Relaxed structures from a DFT study of a Si vacancy near the interface of HfO2 on Si(001)

They can include metastable forms and reference structures, such as a clean host or a free molecule. Learned potentials proposed many of the starting structures, and made any amorphous part.

A periodic cell (H4Hf39O90Si103, charge -3, net moment 1 μB), relaxed in r2SCAN:
236
Lattice="10.8885 0 0 0 10.8885 0 -0.3885 -0.5417 31.6355" pbc="T T T"
O 1.26 4.075 0.243
O 1.337 9.207 0.202
Si 5.378 10.486 0.251
Si 2.486 2.999 0.465
Si 0.075 10.225 0.47
Si 7.567 3.05 0.58
Si 6.123 4.998 0.693
Si 0.025 5.079 0.695
Si 2.437 8.096 0.709
O 8.243 7.878 1.359
Si 6.646 1.159 1.626
Si 1.279 1.158 1.667
Si 4.165 4.024 1.83
Si 9.299 9.085 1.891
Si 4.043 9.348 1.852
Si 9.386 3.861 1.954
Si 1.243 6.597 2.008
Si 7.098 6.798 1.978
Si 8.073 10.729 3.081
Si 5.362 2.494 3.153
Si 10.845 2.484 3.163
Si 2.74 5.284 3.247
Si 5.454 8.002 3.195
Si 2.663 10.771 3.15
Si 10.802 7.989 3.337
Si 8.195 5.289 3.39
Si 9.461 1.146 4.521
Si 1.328 3.882 4.542
Si 4.005 1.205 4.578
Si 6.725 3.871 4.57
Si 4.069 6.664 4.593
Si 1.316 9.408 4.575
Si 6.758 9.412 4.557
Si 9.517 6.638 4.747
Si 8.118 2.526 5.912
Si 5.386 5.262 5.948
Si 2.679 8.024 5.93
Si 5.382 10.739 5.931
Si 10.805 10.725 5.94
Si 2.659 2.56 5.951
Si 0.015 5.244 5.982
Si 8.093 8.046 5.964
Si 1.272 1.212 7.301
Si 6.742 1.202 7.313
Si 4.009 3.929 7.333
Si 9.476 3.902 7.288
Si 1.336 6.648 7.334
Si 6.736 6.662 7.3
Si 4.023 9.379 7.301
Si 9.453 9.382 7.343
Si 8.122 5.3 8.618
Si 2.644 10.739 8.632
Si -0.076 2.57 8.671
Si 5.38 2.567 8.674
Si 2.668 5.295 8.713
Si -0.067 8.002 8.672
Si 5.362 8.008 8.66
Si 8.083 10.738 8.698
Si 3.975 1.205 10.022
Si 9.446 1.235 10.043
Si 6.751 3.976 9.991
Si 9.453 6.636 10.038
Si 1.297 9.389 10.012
Si 1.266 3.935 10.061
Si 4.029 6.666 10.067
Si 6.689 9.374 10.051
Si -0.055 -0.124 11.35
Si 5.303 -0.146 11.393
Si 2.625 2.555 11.399
Si 8.093 2.641 11.356
Si -0.079 5.303 11.423
Si 5.396 5.285 11.388
Si 2.645 8.04 11.375
Si 8.043 7.976 11.364
Si 6.644 1.33 12.643
Si 9.425 9.394 12.61
Si 4.018 3.913 12.728
Si 1.325 6.671 12.748
Si 1.265 1.212 12.807
Si 9.436 3.953 12.807
Si 6.706 6.63 12.811
Si 3.943 9.389 12.811
Si 8.054 -0.05 13.796
Si -0.117 8.063 13.942
Si 5.322 2.58 14.132
Si 2.719 5.299 14.06
Si 5.296 7.99 14.128
Si 2.588 -0.136 14.214
Si -0.065 2.61 14.167
Si 8.066 5.276 14.194
Si 6.728 9.53 15.154
Si 9.296 1.207 15.317
Si 9.537 6.696 15.373
Si 1.357 4.019 15.49
Si 1.136 9.345 15.47
Si 4 1.21 15.591
Si 6.643 3.927 15.582
Si 3.976 6.619 15.597
Si 8.183 8.267 16.384
Si 2.038 7.516 16.616
Si 10.321 10.49 16.624
Si 0.381 5.796 16.667
Si 5.608 -0.083 16.752
Si 7.733 2.214 16.751
Si 2.926 2.899 16.864
Si 5.167 5.099 17.035
O 7.045 7.476 17.222
O 6.679 1.048 17.338
O 9.186 9.381 17.255
O 4.051 3.941 17.591
H 8.429 2.78 17.937
H 2.261 7.919 18.026
O 5.073 9.833 18.015
O 10.546 0.328 18.108
O -0.033 5.369 18.185
O 2.314 2.354 18.299
O 5.721 5.689 18.48
Hf 5.957 7.89 18.826
O 7.617 8.925 19.303
Hf 0.938 1.392 19.425
Hf 9.12 10.214 19.462
O 3.939 7.948 19.604
O 1.754 10.345 19.615
O 10.523 2.847 19.773
O 8.532 6.136 19.82
Hf 3.753 10.034 19.787
O 7.989 0.988 19.897
O 4.261 1.135 19.902
Hf 10.079 4.873 19.918
O 5.875 3.077 20.022
Hf 3.807 3.253 20.112
O 10.149 8.706 20.326
O 2.381 4.669 20.432
Hf 6.77 4.982 20.41
O 8.447 3.802 20.648
O 6.413 7.089 20.605
O 10.486 0.425 20.795
Hf 6.157 1.116 20.772
O 5.567 9.917 20.814
O 2.019 2.055 21.046
O 4.734 5.111 21.011
Hf 3.287 6.669 21.099
Hf 8.225 7.864 21.083
Hf 9.171 2.043 21.369
O 0.238 5.375 21.532
Hf 0.849 9.64 21.485
O 1.518 7.702 21.587
O 8.265 9.908 21.576
O 3.029 10.082 21.731
O 7.268 2.034 22.218
O 3.916 3.024 22.182
Hf 1.592 3.92 22.254
O 4.376 7.659 22.364
O 10.605 2.942 22.528
O 6.817 5.031 22.497
O 9.064 6.553 22.455
O 5.113 0.708 22.695
Hf 3.087 1.019 22.735
Hf 5.408 9.249 22.83
O 2.937 5.516 22.919
Hf 0.117 6.881 22.999
O 7.214 8.144 23.043
O 10.387 8.893 23.075
O 1.079 -0.008 23.176
Hf 4.906 4.64 23.195
O 9.198 0.89 23.404
Hf 8.617 9.853 23.586
O 1.98 2.439 23.702
Hf 7.734 6.151 23.994
Hf 0.142 1.645 24.078
Hf 6.693 1.565 24.106
O 0.775 5.173 24.075
O 6.715 10.439 24.122
O 5.751 3.285 24.401
O 1.637 7.83 24.358
O 3.167 -0.103 24.531
O 5.627 6.13 24.5
O 4.838 8.77 24.821
O 9.847 6.79 24.852
Hf 2.529 6.09 24.979
O 3.582 4.367 25.097
O 8.432 4.573 25.215
Hf 1.462 9.693 25.221
O 0.141 3.02 25.536
O 5.125 1.35 25.711
O 8.706 9.755 25.672
O 0.566 0.54 25.777
O 7.894 1.64 25.777
Hf 10.428 4.978 25.791
O 7.533 7.228 25.767
Hf 5.577 7.39 26.097
Hf 4.464 10.394 26.051
Hf 4.364 3.104 26.362
O 3.615 6.923 26.509
O 1.332 5.827 26.578
Hf 9.28 7.934 26.553
O 0.18 8.872 26.693
O 5.891 4.356 26.844
O 2.749 9.636 26.81
Hf 7.733 3.424 26.889
O 6.026 9.349 27.029
Hf 7.868 0.015 27.29
Hf 0.363 1.961 27.346
O 2.426 2.812 27.293
O 9.71 3.539 27.373
O 9.783 6.153 27.526
O 9.658 0.656 27.892
O 4.246 0.414 28.036
O 6.957 1.863 28.035
Hf 2.34 6.877 28.186
O 6.142 6.903 28.217
O 8.744 9.035 28.208
O 1.235 0.368 28.578
O 4.638 3.096 28.658
O 7.757 4.472 28.734
Hf -0.26 9.834 28.704
O 3.637 5.435 28.757
Hf 5.777 4.998 28.866
O 3.988 8.394 28.912
Hf 2.872 10.116 28.945
Hf 10.083 4.77 29.043
O 1.404 8.599 29.023
O 6.751 -0.298 29.135
O 0.479 3.108 29.075
Hf 2.457 3.727 29.109
Hf 5.947 8.697 29.129
O 1.161 5.511 29.173
Hf 5.505 1.321 29.347
O 4.195 -0.2 30.58
O 2.774 2.408 30.601
O 10.121 10.082 30.598
H 7.778 2.28 30.848
O 5.537 4.991 30.8
O 9.805 5.078 30.97
H 2.658 6.92 31.133
O 5.893 8.802 31.123

A periodic cell (H4Hf39O90Si103, charge -3, net moment 1 μB), relaxed in r2SCAN:
236
Lattice="10.8885 0 0 0 10.8885 0 -0.3885 -0.5417 31.6355" pbc="T T T"
O 1.249 9.232 0.204
O 1.259 4.087 0.271
Si 7.053 7.78 0.388
Si 0.04 10.325 0.447
Si 5.278 10.55 0.417
Si 2.523 3.066 0.545
Si 7.492 3.032 0.704
Si 0.021 5.092 0.686
Si 2.357 8.144 0.734
Si 6.237 5.141 0.87
Si 9.115 9.144 1.595
Si 1.247 1.223 1.654
Si 6.53 1.188 1.784
Si 9.322 3.877 1.9
Si 4.153 4.172 1.906
Si 3.923 9.374 1.948
Si 1.148 6.637 2.018
Si 7.782 5.298 3.032
Si 5.487 7.955 3.021
Si 10.76 2.497 3.137
Si 7.985 10.681 3.053
Si 5.2 2.533 3.228
Si 10.535 8.012 3.17
Si 2.502 10.79 3.172
Si 2.643 5.353 3.288
Si 9.343 1.159 4.472
Si 1.194 3.934 4.517
Si 6.627 3.897 4.536
Si 9.185 6.617 4.483
Si 4.016 6.781 4.519
Si 1.099 9.385 4.491
Si 6.589 9.412 4.49
Si 3.833 1.224 4.594
Si 10.662 5.31 5.829
Si 8.002 2.543 5.872
Si 2.506 2.604 5.945
Si 5.268 5.31 5.887
Si 2.533 8.051 5.852
Si 7.939 8.054 5.874
Si 10.673 10.734 5.9
Si 5.261 10.762 5.893
Si 9.351 3.936 7.227
Si 1.16 6.671 7.221
Si 3.881 9.404 7.242
Si 1.14 1.225 7.27
Si 6.619 1.225 7.273
Si 3.895 3.972 7.282
Si 6.617 6.684 7.255
Si 9.315 9.376 7.272
Si 2.534 -0.123 8.605
Si 5.268 2.604 8.638
Si 10.693 2.604 8.629
Si 2.519 5.328 8.636
Si 8.005 5.327 8.584
Si 5.236 8.034 8.61
Si 10.701 8.028 8.622
Si 7.965 -0.142 8.651
Si 3.876 1.232 9.99
Si 9.338 1.25 9.995
Si 1.164 3.954 10.017
Si 6.647 3.998 9.963
Si 3.903 6.686 10.006
Si 9.348 6.659 10.001
Si 1.19 9.406 9.973
Si 6.579 9.388 10.009
Si 10.739 -0.099 11.323
Si 8 2.66 11.329
Si 7.943 8.002 11.342
Si 2.55 8.064 11.348
Si 5.215 -0.121 11.37
Si 2.532 2.585 11.375
Si 5.287 5.315 11.354
Si 10.716 5.325 11.394
Si 6.572 1.342 12.627
Si 9.341 9.412 12.59
Si 3.933 3.936 12.708
Si 1.241 6.688 12.722
Si 1.182 1.233 12.784
Si 9.356 3.968 12.782
Si 6.614 6.65 12.787
Si 3.864 9.406 12.785
Si 7.992 -0.024 13.802
Si 10.698 8.081 13.935
Si 5.255 2.603 14.116
Si 2.646 5.326 14.054
Si 5.223 8.016 14.122
Si 2.521 -0.114 14.196
Si -0.135 2.635 14.158
Si 7.992 5.299 14.176
Si 6.678 9.537 15.15
Si 9.248 1.227 15.327
Si 9.479 6.701 15.373
Si 1.309 4.025 15.486
Si 1.083 9.357 15.454
Si 3.952 1.217 15.575
Si 6.585 3.945 15.568
Si 3.916 6.637 15.595
Si 8.142 8.285 16.391
Si 1.985 7.537 16.623
Si 10.293 10.511 16.637
Si 0.337 5.802 16.674
Si 5.568 -0.075 16.756
Si 7.68 2.239 16.755
Si 2.895 2.903 16.862
Si 5.129 5.123 17.044
O 7.001 7.503 17.227
O 9.153 9.399 17.241
O 6.628 1.07 17.33
O 4.02 3.951 17.568
H 8.368 2.813 17.941
H 2.214 7.944 18.032
O 5.062 9.835 18.014
O 10.554 0.319 18.122
O -0.035 5.357 18.192
O 2.305 2.322 18.281
O 5.7 5.697 18.481
Hf 5.973 7.89 18.881
O 7.665 8.893 19.322
Hf 0.978 1.368 19.458
Hf 9.149 10.197 19.496
O 3.957 7.928 19.616
O 1.777 10.319 19.621
O 10.564 2.824 19.795
O 8.572 6.106 19.836
Hf 3.776 10.022 19.801
O 8.03 0.977 19.904
O 4.304 1.117 19.914
Hf 10.121 4.844 19.949
O 5.929 3.052 20.03
Hf 3.864 3.229 20.17
O 10.19 8.682 20.334
Hf 6.82 4.953 20.439
O 2.437 4.643 20.465
O 6.462 7.061 20.629
O 8.499 3.776 20.677
O 10.529 0.399 20.827
Hf 6.203 1.086 20.794
O 5.607 9.877 20.787
O 4.792 5.076 21.042
O 2.076 2.038 21.062
Hf 3.348 6.641 21.134
Hf 8.288 7.835 21.106
Hf 9.219 2.016 21.405
Hf 0.893 9.606 21.51
O 0.292 5.338 21.555
O 1.573 7.671 21.6
O 8.297 9.899 21.59
O 3.059 10.068 21.739
O 7.32 2.001 22.241
O 4.004 2.97 22.217
Hf 1.64 3.889 22.291
O 4.432 7.654 22.375
O 6.89 4.991 22.503
O 9.131 6.512 22.471
O -0.234 2.903 22.563
O 5.187 0.642 22.701
Hf 3.158 0.976 22.775
Hf 5.501 9.225 22.833
O 3.016 5.479 22.947
Hf 0.189 6.844 23.023
O 7.288 8.124 23.044
O 10.421 8.843 23.055
O 1.141 -0.066 23.22
Hf 4.987 4.593 23.237
O 9.245 0.862 23.439
Hf 8.675 9.814 23.618
O 2.034 2.403 23.712
Hf 7.835 6.083 24.021
Hf 0.209 1.592 24.117
O 0.858 5.122 24.09
Hf 6.812 1.549 24.164
O 6.786 10.419 24.177
O 5.891 3.281 24.44
O 1.705 7.8 24.371
O 5.739 6.088 24.502
O 3.262 -0.084 24.573
O 4.895 8.782 24.795
O 9.958 6.73 24.868
Hf 2.609 6.054 25.007
O 3.706 4.354 25.137
O 8.518 4.536 25.278
Hf 1.598 9.663 25.263
O 0.238 2.969 25.567
O 7.652 7.266 25.698
O 8.842 9.735 25.685
O 0.697 0.504 25.807
O 5.234 1.365 25.753
O 7.996 1.607 25.83
Hf 10.53 4.924 25.823
Hf 5.68 7.391 26.052
Hf 4.62 10.389 26.061
Hf 4.491 3.112 26.449
O 3.696 6.934 26.495
O 1.443 5.756 26.613
Hf 9.403 7.894 26.554
O 0.304 8.834 26.705
O 2.913 9.607 26.842
Hf 7.836 3.376 26.981
O 6.022 4.305 27.006
O 6.182 9.34 27.024
Hf 7.985 -0.074 27.338
O 2.56 2.783 27.326
Hf 0.501 1.932 27.388
O 9.835 3.506 27.417
O 9.897 6.122 27.543
O 9.798 0.606 27.896
O 6.182 6.884 27.976
O 4.432 0.341 28.061
O 7.09 1.756 28.105
Hf 2.519 6.815 28.224
O 8.873 8.987 28.214
O 1.396 0.322 28.598
O 4.734 2.965 28.727
Hf -0.121 9.807 28.71
O 7.914 4.415 28.815
O 3.83 5.387 28.773
Hf 3.024 10.04 28.943
O 4.163 8.326 29.035
O 1.557 8.556 29.034
O 0.638 3.082 29.1
Hf 10.256 4.753 29.061
Hf 6.036 5.145 29.065
O 6.859 -0.433 29.229
Hf 2.647 3.68 29.165
O 1.335 5.476 29.216
Hf 6.156 8.519 29.2
Hf 5.632 1.241 29.375
O 6.856 6.91 30.344
O 10.178 10.181 30.549
O 4.314 -0.177 30.627
O 2.859 2.417 30.711
H 7.234 2.115 30.838
O 5.476 4.626 30.891
O 9.859 5.116 30.948
H 2.616 6.957 31.184
O 5.883 8.789 31.434

A periodic cell (H4Hf39O90Si103, charge +2), relaxed in HSE06:
236
Lattice="10.8885 0 0 0 10.8885 0 -0.3885 -0.5417 31.6355" pbc="T T T"
O 1.286 9.241 0.141
O 6.439 6.368 0.213
O 1.301 4.091 0.25
Si 0.114 10.358 0.411
Si 5.303 10.465 0.372
Si 2.483 2.979 0.52
Si 7.581 3.049 0.66
Si 0.052 5.088 0.662
Si 2.366 8.145 0.683
Si 6.704 7.844 0.964
O 8.288 8.175 1.087
Si 6.298 5.015 1.286
Si 1.251 1.218 1.677
Si 6.581 1.168 1.704
Si 9.347 9.282 1.8
Si 9.404 3.849 1.903
Si 4.126 4.074 1.894
Si 3.849 9.458 1.899
Si 1.189 6.637 1.98
Si 5.411 8.133 3.008
Si 7.907 5.165 3.134
Si 8.064 10.791 3.081
Si 5.246 2.472 3.198
Si 10.81 2.491 3.159
Si 2.665 5.332 3.239
Si 2.508 10.831 3.203
Si 10.685 8.009 3.251
Si 9.417 1.195 4.525
Si 1.239 3.938 4.509
Si 9.242 6.648 4.495
Si 4.07 6.712 4.47
Si 1.194 9.394 4.546
Si 6.692 9.463 4.473
Si 3.877 1.221 4.6
Si 6.657 3.809 4.565
Si 10.7 5.301 5.817
Si 2.638 8.046 5.838
Si 8.056 2.529 5.918
Si 2.553 2.616 5.935
Si 5.33 5.287 5.867
Si 7.984 8.065 5.871
Si 10.731 10.732 5.919
Si 5.299 10.752 5.882
Si 9.393 3.951 7.233
Si 1.214 6.674 7.181
Si 6.653 6.689 7.232
Si 3.941 9.401 7.242
Si 1.188 1.241 7.261
Si 6.659 1.207 7.272
Si 3.933 3.981 7.267
Si 9.357 9.387 7.27
Si 2.576 -0.115 8.581
Si 8.005 -0.142 8.65
Si 5.304 2.605 8.614
Si 10.736 2.614 8.617
Si 2.552 5.336 8.614
Si 8.04 5.34 8.567
Si 5.28 8.034 8.601
Si 10.753 8.033 8.59
Si 6.677 4.008 9.935
Si 1.224 9.421 9.942
Si 3.908 1.244 9.963
Si 9.372 1.268 9.973
Si 1.198 3.967 9.995
Si 3.927 6.699 9.983
Si 9.388 6.672 9.966
Si 6.613 9.392 9.992
Si -0.116 -0.081 11.296
Si 5.243 -0.11 11.342
Si 2.564 2.601 11.348
Si 8.033 2.679 11.309
Si 5.308 5.327 11.325
Si 7.974 8.004 11.313
Si 2.575 8.084 11.327
Si 10.742 5.339 11.366
Si 9.361 9.428 12.543
Si 6.589 1.365 12.591
Si 3.944 3.967 12.682
Si 1.249 6.713 12.691
Si 1.208 1.26 12.751
Si 9.378 3.998 12.758
Si 6.633 6.663 12.755
Si 3.889 9.427 12.757
Si 7.995 -0.02 13.767
Si 10.7 8.102 13.922
Si 5.279 2.646 14.098
Si -0.107 2.668 14.127
Si 2.655 5.354 14.052
Si 5.236 8.027 14.098
Si 2.552 -0.08 14.166
Si 8.003 5.319 14.164
Si 6.679 9.551 15.126
Si 9.249 1.266 15.249
Si 9.463 6.737 15.371
Si 1.117 9.38 15.404
Si 3.963 1.275 15.543
Si 1.313 4.054 15.483
Si 6.595 3.987 15.572
Si 3.928 6.67 15.588
Si 8.126 8.326 16.416
Si 10.326 10.573 16.546
Si 1.989 7.568 16.608
Si 5.559 -0.034 16.723
Si 7.696 2.256 16.722
Si 0.327 5.835 16.672
Si 2.918 2.951 16.871
Si 5.151 5.182 17.084
O 9.177 9.47 17.203
O 6.659 1.075 17.288
O 7.002 7.661 17.344
O 4.04 3.998 17.578
H 8.407 2.792 17.91
O 10.569 0.431 18.006
H 2.197 7.982 18.015
O 5.009 9.913 17.978
O -0.053 5.42 18.19
O 2.34 2.352 18.286
O 5.728 5.762 18.514
Hf 5.962 8.042 19
Hf 9.186 10.274 19.297
Hf 0.958 1.434 19.434
O 7.68 9.028 19.427
O 3.895 7.964 19.582
O 1.653 10.349 19.552
Hf 3.663 10.058 19.709
O 10.546 2.881 19.797
O 8.046 0.934 19.919
Hf 10.095 4.906 19.941
O 8.566 6.205 19.881
O 4.278 1.133 19.959
O 5.922 3.07 20.065
Hf 3.881 3.242 20.148
O 10.066 8.814 20.336
Hf 6.8 5.022 20.435
O 2.444 4.64 20.476
O 8.469 3.827 20.62
O 6.487 7.179 20.737
O 5.46 9.825 20.659
O 10.456 0.437 20.777
Hf 6.198 1.012 20.782
O 4.778 5.143 21.042
O 2.048 2.052 21.054
Hf 3.294 6.703 21.128
Hf 8.345 7.894 21.18
Hf 9.183 2.078 21.362
Hf 0.814 9.652 21.479
O 0.301 5.331 21.552
O 1.471 7.716 21.585
O 2.902 10.144 21.641
O 7.605 9.906 21.932
O 7.295 2.014 22.213
O 3.988 2.987 22.22
Hf 1.64 3.883 22.27
O 4.397 7.736 22.334
O 6.866 5.002 22.509
O 9.105 6.415 22.461
O -0.26 2.891 22.573
O 5.214 0.583 22.655
Hf 3.17 0.96 22.697
Hf 5.678 9.181 22.731
O 2.975 5.555 22.91
O 10.164 8.799 22.901
Hf 0.126 6.827 23.002
Hf 4.95 4.636 23.158
O 1.013 -0.167 23.287
O 7.368 7.999 23.305
O 9.178 0.826 23.473
O 2.014 2.322 23.68
Hf 8.586 9.803 23.741
Hf 7.805 6.055 24.045
Hf 6.759 1.546 24.11
Hf 0.178 1.578 24.099
O 0.842 5.133 24.101
O 1.61 7.806 24.361
O 6.611 10.421 24.431
O 3.273 -0.209 24.456
O 5.881 3.317 24.451
O 5.707 6.029 24.552
O 4.951 8.608 24.798
O 3.595 4.345 24.937
O 9.89 6.704 24.877
Hf 2.566 6.104 24.975
Hf 1.579 9.677 25.218
O 8.518 4.467 25.319
O 5.115 1.356 25.587
O 0.268 2.95 25.602
O 0.698 0.507 25.812
O 7.942 1.585 25.825
Hf 10.529 4.895 25.814
O 8.712 9.641 25.761
O 7.611 7.042 25.938
Hf 4.707 10.328 25.86
Hf 4.433 3.129 26.145
Hf 5.652 7.299 26.102
O 1.432 5.761 26.609
O 3.725 6.766 26.574
Hf 9.379 7.818 26.599
O 0.253 8.848 26.676
O 2.976 9.599 26.755
Hf 7.821 3.32 26.927
O 5.863 4.195 27.108
O 6.07 9.221 27.14
Hf 7.969 -0.112 27.37
Hf 0.402 1.859 27.384
O 2.86 2.866 27.443
O 9.767 3.416 27.446
O 9.918 6.05 27.566
O 9.758 0.582 27.891
O 4.465 0.404 28.029
O 7.019 1.708 28.07
O 8.892 8.957 28.244
Hf 2.488 6.755 28.259
O 1.36 0.296 28.535
O 6.282 6.814 28.463
Hf -0.136 9.753 28.699
Hf 2.996 10.046 28.75
O 7.848 4.349 28.832
O 0.67 3.05 29.032
Hf 5.938 4.859 29.014
O 3.829 5.365 28.993
O 4.05 8.286 28.966
O 1.528 8.527 28.963
Hf 10.251 4.689 29.052
Hf 5.974 8.623 29.141
O 1.326 5.413 29.25
O 6.932 -0.462 29.284
Hf 2.64 3.647 29.257
Hf 5.652 1.179 29.395
O 5.017 3.106 29.57
O 4.45 -0.367 30.528
O 10.179 10.207 30.548
O 2.75 2.215 30.692
H 7.392 2.251 30.813
O 9.845 5.064 30.937
H 2.676 6.971 31.162
O 5.801 8.501 31.475

A periodic cell (H4Hf39O90Si103, charge +1, net moment 1 μB), relaxed in HSE06:
236
Lattice="10.8885 0 0 0 10.8885 0 -0.3885 -0.5417 31.6355" pbc="T T T"
O 1.22 9.243 0.196
O 1.256 4.092 0.265
Si 0.067 10.384 0.419
Si 5.345 10.561 0.379
Si 2.427 2.967 0.524
Si 7.591 2.93 0.666
Si 0.023 5.102 0.66
Si 2.341 8.16 0.688
Si 6.144 4.827 0.849
Si 7.151 8.26 1.091
Si 1.222 1.215 1.681
Si 6.577 1.172 1.807
Si 4.079 4.029 1.845
Si 9.242 9.362 1.786
Si 3.878 9.479 1.849
Si 9.395 3.828 1.889
Si 1.165 6.652 1.982
O 6.896 5.707 2.055
Si 5.5 8.258 2.992
Si 2.526 -0.05 3.177
Si 8.07 -0.047 3.178
Si 5.237 2.523 3.227
Si 10.815 2.515 3.173
Si 7.982 5.136 3.204
Si 2.697 5.372 3.215
Si 10.622 8.042 3.204
Si 4.129 6.774 4.417
Si 1.264 3.978 4.5
Si 9.267 6.667 4.519
Si 1.173 9.413 4.503
Si 3.874 1.24 4.604
Si 9.429 1.257 4.577
Si 6.644 3.848 4.611
Si 6.693 9.524 4.553
Si 10.73 5.331 5.832
Si 2.646 8.073 5.793
Si 5.293 -0.083 5.929
Si 2.554 2.639 5.935
Si 5.325 5.342 5.877
Si 7.989 8.082 5.894
Si 10.745 10.757 5.922
Si 8.056 2.574 5.958
Si 1.244 6.706 7.181
Si 3.928 9.423 7.241
Si 6.662 1.248 7.308
Si 1.196 1.264 7.269
Si 3.934 4.011 7.266
Si 9.405 3.993 7.252
Si 6.656 6.716 7.255
Si 9.369 9.411 7.276
Si 2.578 -0.092 8.591
Si 5.304 2.647 8.632
Si 10.74 2.635 8.624
Si 2.56 5.36 8.621
Si 8.046 5.371 8.586
Si 5.275 8.062 8.607
Si 10.768 8.058 8.591
Si 8.012 -0.121 8.66
Si 3.913 1.268 9.97
Si 9.377 1.288 9.983
Si 1.203 3.989 10
Si 6.684 4.036 9.952
Si 3.934 6.719 9.993
Si 9.399 6.701 9.975
Si 1.229 9.444 9.952
Si 6.615 9.415 9.998
Si -0.114 -0.063 11.306
Si 5.247 -0.089 11.349
Si 8.036 2.696 11.317
Si 5.314 5.35 11.34
Si 7.978 8.026 11.32
Si 2.578 8.101 11.334
Si 2.566 2.62 11.356
Si 10.745 5.357 11.372
Si 6.594 1.381 12.599
Si 9.364 9.446 12.553
Si 3.949 3.983 12.689
Si 1.253 6.727 12.697
Si 1.211 1.276 12.758
Si 9.382 4.013 12.764
Si 6.64 6.682 12.766
Si 3.893 9.442 12.76
Si 7.997 -0.005 13.778
Si 10.7 8.112 13.929
Si -0.107 2.681 14.134
Si 5.282 2.658 14.104
Si 2.657 5.367 14.058
Si 5.238 8.042 14.105
Si 2.554 -0.07 14.17
Si 8.007 5.331 14.172
Si 6.683 9.56 15.133
Si 9.253 1.278 15.261
Si 9.468 6.743 15.381
Si 1.121 9.387 15.408
Si 3.967 1.28 15.543
Si 1.317 4.062 15.488
Si 6.599 3.996 15.577
Si 3.931 6.679 15.594
Si 8.123 8.328 16.421
Si 10.328 10.575 16.55
Si 1.992 7.575 16.614
Si 5.56 -0.031 16.729
Si 7.696 2.264 16.732
Si 0.332 5.838 16.684
Si 2.918 2.949 16.871
Si 5.151 5.185 17.086
O 9.179 9.47 17.2
O 6.657 1.083 17.289
O 6.997 7.66 17.342
O 4.039 3.999 17.561
H 8.402 2.799 17.922
O 10.574 0.422 18.01
H 2.201 7.993 18.018
O 5.01 9.909 17.973
O -0.045 5.412 18.198
O 2.34 2.334 18.274
O 5.727 5.757 18.515
Hf 5.966 8.024 19.016
Hf 9.198 10.259 19.303
Hf 0.971 1.421 19.443
O 7.691 9.011 19.427
O 1.661 10.332 19.546
O 3.899 7.941 19.58
Hf 3.67 10.04 19.711
O 10.551 2.862 19.791
O 8.058 0.918 19.919
O 8.571 6.179 19.879
O 4.3 1.11 19.961
Hf 10.103 4.883 19.953
O 5.941 3.048 20.076
Hf 3.904 3.219 20.184
O 10.077 8.792 20.33
O 2.457 4.615 20.482
Hf 6.812 4.994 20.456
O 8.484 3.807 20.647
O 6.498 7.154 20.738
O 5.467 9.787 20.653
O 10.467 0.415 20.776
Hf 6.216 0.964 20.799
O 4.789 5.117 21.05
O 2.06 2.025 21.057
Hf 3.303 6.677 21.133
Hf 8.354 7.878 21.184
Hf 9.192 2.049 21.381
Hf 0.826 9.628 21.48
O 0.315 5.311 21.551
O 1.482 7.693 21.58
O 2.914 10.116 21.636
O 7.601 9.908 21.927
O 7.304 1.978 22.227
O 3.991 2.964 22.232
Hf 1.652 3.862 22.284
O 4.406 7.709 22.338
O 6.872 4.978 22.518
O 9.115 6.395 22.452
O -0.24 2.867 22.569
O 5.216 0.543 22.657
Hf 3.174 0.921 22.715
Hf 5.682 9.153 22.756
O 2.984 5.531 22.918
O 10.169 8.783 22.887
Hf 0.134 6.807 23.004
Hf 4.958 4.62 23.185
O 1.044 -0.187 23.277
O 7.385 7.987 23.281
O 9.214 0.797 23.447
O 2.03 2.299 23.685
Hf 8.595 9.789 23.739
Hf 0.192 1.55 24.1
Hf 6.747 1.526 24.132
O 0.845 5.112 24.095
Hf 7.817 6.043 24.051
O 5.839 3.273 24.437
O 1.612 7.791 24.353
O 6.626 10.394 24.435
O 3.298 -0.252 24.46
O 5.733 6 24.562
O 4.984 8.567 24.809
O 9.905 6.694 24.869
O 3.605 4.342 24.977
Hf 2.567 6.087 24.984
Hf 1.606 9.651 25.235
O 8.517 4.46 25.298
O 5.119 1.324 25.602
O 0.272 2.933 25.573
O 0.728 0.487 25.805
O 7.942 1.574 25.812
Hf 10.516 4.87 25.811
O 8.756 9.64 25.751
O 7.633 7.057 25.912
Hf 4.736 10.283 25.879
Hf 5.669 7.246 26.147
Hf 4.415 3.091 26.189
O 1.42 5.745 26.604
O 3.697 6.795 26.566
Hf 9.401 7.811 26.598
O 0.287 8.823 26.691
O 2.996 9.563 26.769
Hf 7.798 3.332 26.946
O 5.866 4.141 27.06
O 6.076 9.163 27.144
Hf 8.021 -0.099 27.367
Hf 0.477 1.881 27.369
O 2.707 2.785 27.388
O 9.792 3.423 27.408
O 9.908 6.041 27.559
O 9.81 0.57 27.876
O 4.494 0.357 27.989
O 7.094 1.7 28.085
Hf 2.456 6.727 28.247
O 8.923 8.942 28.245
O 6.25 6.767 28.376
O 1.399 0.284 28.544
Hf -0.105 9.755 28.702
O 7.849 4.333 28.806
Hf 3.032 10.029 28.765
O 3.781 5.32 28.891
Hf 10.201 4.667 29.048
O 1.558 8.523 28.987
O 0.623 3.025 29.065
Hf 5.898 4.855 29.117
O 4.11 8.302 29.059
Hf 6.045 8.572 29.147
O 6.949 -0.488 29.221
Hf 2.61 3.614 29.223
O 1.291 5.393 29.233
Hf 5.664 1.16 29.348
O 4.885 3.01 29.329
O 10.177 10.222 30.544
O 4.457 -0.247 30.558
O 2.717 2.242 30.704
H 7.444 2.04 30.841
O 9.819 5.085 30.94
O 5.792 5.137 31.108
H 2.609 6.991 31.143
O 6.019 8.757 31.498
